Relaxed structures from a DFT study of Ta at the coincidence interface of Rh(111) with Si-terminated 3C-SiC(111)

They can include metastable forms and reference structures, such as a clean host or a free molecule. Learned potentials proposed many of the starting structures, and made any amorphous part.

A slab (C36Rh84Si36Ta, net moment 5.1 μB), relaxed in r2SCAN with the first 30 atoms held:
157
Lattice="8.0618 4.6545 0 -8.0618 4.6545 0 0 0 36.14" pbc="T T F"
Si -5.377 3.107 14.035
Si -0.003 3.106 14.035
Si 5.372 3.107 14.035
Si -2.696 4.651 14.035
Si 2.679 4.651 14.035
Si 8.054 4.651 14.035
Si -5.374 6.2 14.035
Si 0 6.201 14.035
Si 5.375 6.201 14.035
C -4.483 4.653 14.525
C 0.892 4.653 14.525
C 6.267 4.653 14.525
C 0.892 1.55 14.658
C -1.795 3.102 14.677
C 3.579 3.101 14.677
C -1.795 6.204 14.658
C 3.579 6.204 14.658
C 0.892 7.756 14.677
Rh -3.145 2.312 16.517
Rh -0.436 2.327 16.517
Rh 2.23 2.311 16.517
Rh -7.179 4.664 16.517
Rh -1.804 4.665 16.517
Rh 3.57 4.665 16.517
Rh -3.123 6.982 16.517
Rh -0.457 6.966 16.517
Rh 2.251 6.982 16.517
Rh -4.483 4.653 16.585
Rh 0.892 4.653 16.585
Rh 6.267 4.653 16.585
Ta 0.908 4.653 4.761
Si -2.694 1.556 6.509
Si 2.668 1.573 6.49
Si -0.005 3.097 6.47
Si -2.675 4.656 6.494
Si 2.701 4.653 6.47
Si 8.059 4.652 6.521
Si -0.002 6.209 6.472
Si 2.67 7.731 6.489
Si -2.69 7.752 6.517
C -4.487 4.653 7.048
C 0.885 1.546 7.101
C -1.794 3.101 7.094
C 3.588 3.101 7.102
C 0.899 4.651 7.149
C 6.265 4.654 7.09
C -1.791 6.207 7.097
C 3.586 6.202 7.103
C 0.887 7.759 7.101
Si 0.891 1.551 9.004
Si -1.793 3.104 9
Si 3.58 3.101 9.004
Si -4.483 4.653 8.978
Si 0.895 4.652 8.994
Si 6.266 4.653 9.002
Si -1.793 6.202 9.003
Si 3.579 6.204 9.004
Si 0.892 7.755 9.005
C -0.902 1.548 9.613
C -3.589 3.106 9.605
C 1.787 3.103 9.616
C -6.269 4.653 9.608
C -0.895 4.653 9.616
C 4.477 4.653 9.616
C -3.588 6.198 9.606
C 1.787 6.202 9.617
C -0.901 7.758 9.614
Si -0.901 1.548 11.514
Si -3.589 3.106 11.509
Si 1.787 3.103 11.513
Si -6.269 4.653 11.511
Si -0.897 4.653 11.513
Si 4.477 4.653 11.515
Si -3.589 6.199 11.51
Si 1.787 6.202 11.513
Si -0.901 7.757 11.514
C -2.697 1.561 12.122
C 2.679 1.559 12.124
C -0.01 3.092 12.124
C -8.053 4.652 12.122
C -2.68 4.651 12.124
C 2.695 4.652 12.125
C -0.009 6.215 12.125
C -2.698 7.745 12.122
C 2.678 7.747 12.124
Rh 0.892 1.549 18.67
Rh -1.799 1.563 18.736
Rh -5.836 3.868 18.736
Rh -3.125 3.873 18.736
Rh -0.461 3.867 18.735
Rh 2.249 3.873 18.736
Rh 4.914 3.868 18.736
Rh -4.486 6.218 18.736
Rh -1.795 6.204 18.67
Rh 0.889 6.217 18.737
Rh 3.579 6.204 18.67
Rh -0.438 8.527 18.736
Rh -0.451 0.774 20.903
Rh -4.483 3.099 20.904
Rh -1.795 3.101 20.933
Rh 0.892 3.099 20.904
Rh 3.58 3.101 20.933
Rh -5.828 5.429 20.904
Rh -3.138 5.429 20.903
Rh -0.453 5.428 20.904
Rh 2.236 5.429 20.903
Rh 4.921 5.428 20.904
Rh -1.795 7.754 20.904
Rh 0.893 7.756 20.933
Rh -3.14 2.326 23.107
Rh -0.45 2.323 23.108
Rh 2.234 2.326 23.107
Rh -7.168 4.654 23.108
Rh -4.482 4.652 23.11
Rh -1.793 4.654 23.108
Rh 0.893 4.652 23.11
Rh 3.581 4.654 23.108
Rh 6.267 4.653 23.11
Rh -3.138 6.978 23.108
Rh -0.453 6.98 23.107
Rh 2.237 6.977 23.107
Rh -1.794 1.549 25.315
Rh 0.892 1.549 25.309
Rh -5.826 3.877 25.315
Rh -3.139 3.877 25.316
Rh -0.451 3.877 25.315
Rh 2.235 3.876 25.315
Rh 4.923 3.877 25.315
Rh -4.482 6.203 25.315
Rh -1.795 6.204 25.309
Rh 0.892 6.203 25.315
Rh 3.58 6.204 25.309
Rh -0.452 8.531 25.315
Rh -0.449 0.775 27.492
Rh -4.481 3.101 27.493
Rh -1.794 3.101 27.494
Rh 0.893 3.101 27.492
Rh 3.581 3.101 27.493
Rh -5.825 5.429 27.492
Rh -3.136 5.429 27.492
Rh -0.451 5.429 27.492
Rh 2.238 5.429 27.492
Rh 4.924 5.429 27.492
Rh -1.794 7.755 27.492
Rh 0.894 7.756 27.493
Rh -3.14 2.323 29.646
Rh -0.451 2.324 29.646
Rh 2.234 2.323 29.645
Rh -7.171 4.653 29.646
Rh -4.483 4.652 29.645
Rh -1.796 4.653 29.646
Rh 0.892 4.652 29.644
Rh 3.578 4.653 29.645
Rh 6.266 4.652 29.645
Rh -3.138 6.978 29.646
Rh -0.453 6.978 29.645
Rh 2.236 6.978 29.646
